Sb3AsN4O4 (P1) by DFT-r2SCAN → hole mass (harmonic mean over directions) 2.415 m_e, shear modulus (Hill average) 13.52 GPa, Young's modulus (Hill average) 34.80 GPa, energy of mixing from SbNO and AsNO in the Cc structure -0.831 meV/atom, Poisson's ratio (Hill average) 0.287, longitudinal speed of sound in a polycrystal 3.302 km/s
NaLiH2S2 (C2), point defect As_{S}, 1 in 8 by DFT-PBEsol → computed widest gap near the Fermi level 1.433 eV, computed gap between filled and empty levels 0.142 eV
Sc3Te4 (P-1), point defect I_{Te} (4-fold site), 1 in 20 by PET-MAD-S 1.6 (machine-learned potential) → substitution energy 0.40 eV
MgV2P2O10 (C2/m) by DFT-HSE06 (remark: doubtful) → computed widest gap near the Fermi level 3.691 eV
Sc3Al3WO12 (R3) by GW (G0W0 from r2SCAN) → computed widest gap near the Fermi level 5.267 eV, computed gap between filled and empty levels 5.267 eV
tetragonal Sr2NiWO6, point defect Fe_{Ni}, 1 in 4 by DFT-PBEsol → net spin moment of the cell 6.001 μB, largest spin moment on one atom 1.563 μB
PtI3 (C2/c) by rSCAN (remark: doubtful: it includes the strain energy of another functional's geometry) → energy of formation -0.37 eV/atom; vs observed: Pt2I6 (phase not stated): formation enthalpy = -168 kJ/mol
ZrVMo2N4 (P2/m) by DFT-HSE06 → volume 10.0 Å³/atom
MgCdZn8Te10 (P1) by DFT-PBEsol → computed widest gap near the Fermi level 1.126 eV, computed gap between filled and empty levels 1.126 eV
NiCu2Sn4 (0 0 1) (C2/m), 5.1 Å film by BEEF-vdW (remark: doubtful) → work function 4.44 eV
Ta4Ga2N (1 0 0) (Pbam), 10.8 Å film by DFT-r2SCAN → work function 4.40 eV
Ca2Rh (1 0 0) (I4/mcm), 10.4 Å film by DFT-r2SCAN → density of states within about 0.2 eV of the Fermi level 0.512 states/eV per atom
Pt6Cu5Sb (Immm), (001) surface, 11.9 Å film by DFT-PBEsol → surface energy 2.20 J/m2
wolframite-type InTaO4, point defect Nb_{In}, 1 in 4 by DFT-r2SCAN → net spin moment of the cell 2 μB, largest spin moment on one atom 1.384 μB
Sc3BiTe2 (I4/mmm) by DFT-r2SCAN → volume 26.0 Å³/atom
VPdAu (1 1 0) (I4mm), 7.8 Å film by MVS (remark: doubtful) → work function 4.34 eV
UMn4P2 (1 0 0) (P42/mnm), 3.5 Å film by PBEsol+SOC (remark: doubtful) → net moment 0.74 μB/atom
Hf5Co2Sb (Fmmm), neutral Hf-on-Co antisite, 32-atom cell, from the pure elements by MACE-MPA-0 (machine-learned potential) → defect formation energy 2.57 eV
CsPO2H2 (Pnma), point defect Sb_{P}, 1 in 8 by DFT-HSE06 → lattice constant a 8.652 Å, lattice constant b 6.739 Å, lattice constant c 8.191 Å, mean distance from the doped site to its 4 nearest neighbours 1.775 Å, change in volume per atom 1.295 %
ZrRuI6 (P31m) by r2SCAN+rVV10 → lattice constant a 7.157 Å, lattice constant c 6.490 Å
In5Te6 (C2/m), point defect V_{Te}[0] (site 1 of 2), 33-atom cell by DFT-HSE06 → density of states within about 0.4 eV of the Fermi level 0.300 states/eV per atom
Ag3Al5 (P4mm) by DFT-HSE06 → density of states within about 0.4 eV of the Fermi level 0.260 states/eV per atom
RaCd2As2 (11-20) (P-3m1), 6.8 Å film by DFT-r2SCAN → ionization energy 3.78 eV
HfCoSi (P4/nmm) by PBEsol+DMFT → largest lasting moment of a d shell in the paramagnet 0.151 μB, largest instantaneous moment of a d shell 1.381 μB, mass enhancement of the quasiparticles 1.173
Sn3SeTe2 (P-3m1), Cl substituting for Se, 1 in 4 by r2SCAN+rVV10 (remark: doubtful: the moment doesn't fit the electron count, so bands are partly filled on this k-mesh) → net spin moment of the cell 0.554 μB, largest spin moment on one atom 0.026 μB
LaRh2PtB (P4/mmm), point defect N_{i}[0], 30-atom cell by DFT-PBEsol → density of states within about 0.4 eV of the Fermi level 0.284 states/eV per atom
Ba5Sr4 (I4/mmm), point defect V_{Ba}[0] (next to 8 Ba), 27-atom cell, Ba-rich by PET-OMat-S (machine-learned potential) → defect formation energy 0.81 eV
TiNbMoGa (P4mm), point defect Pb_{Ga}, 1 in 8 by r2SCAN+SOC → substitution energy 1.54 eV
PdAu5In2 (Pbam), neutral Pd vacancy, 32-atom cell by DFT-r2SCAN → density of states within about 0.4 eV of the Fermi level 0.336 states/eV per atom
Cd3HgS2SeTe (Amm2) by rVV10 (remark: doubtful: it includes the strain energy of another functional's geometry) → energy of formation -0.44 eV/atom
Ba2SrMg (P4/mmm) by DFT-PBEsol → elastic constant C13 10.86 GPa, elastic constant C33 14.92 GPa, elastic constant C44 13.06 GPa, Poisson's ratio (Hill average) 0.239, longitudinal speed of sound in a polycrystal 2.662 km/s, transverse speed of sound in a polycrystal 1.558 km/s
PuRuB4 (Cmmm) by DFT (LDA) (remark: not the ground state) → density of states within about 0.4 eV of the Fermi level 0.921 states/eV per atom, spin polarisation near the Fermi level 69.35 %, largest spin moment on one atom 4.074 μB